DFT results

Q: What does HSE06 give for the W_In-H complex near the amorphous Al2O3/bixbyite In2O3(001) interface (located in bixbyite-type In2O3 at a distance of 0.9 Å from interface 1) (remark: one site in one model; the passivant doesn't stay bonded at the defect; its depth differs with its charge)?
A: The net spin moment (charge state +2) is 2 μB and the largest Hirshfeld spin of one atom, on W (charge state +2) is 1.51 μB.

Q: What does HSE06 give for an O vacancy with 2 La in place of 2 Hf beside it near the interface of amorphous HfO2 on amorphous In3GaZn2O8 (0.1 Å into the amorphous HfO2 from interface 1) (remark: one site in one model)?
A: The net spin moment (charge state +2) is 0.00 μB.

Q: What does HSE06 give for a Si vacancy with added 2 H near the interface of Si3N4 on Si(001) (3.8 Å from interface 1 on the Si side) (remark: one site in one model)?
A: The net spin moment (charge state -1) is 1 μB and the largest Hirshfeld spin of one atom, on Si (charge state -1) is 0.32 μB.

Q: What does HSE06 give for V_O defect in the interface region of HfO2 on Si(001) (Si(001)/a-HfO2, lower interface (#2), 2.6 Å into the HfO2, bonded to 3 Hf) (remark: one site in one model)?
A: The net spin moment (charge state +1) is 1 μB, the shortest distance across the vacancy, Hf-Hf (charge state +1) is 3.20 Å and the largest Hirshfeld spin of one atom, on Hf (charge state +1) is 0.36 μB.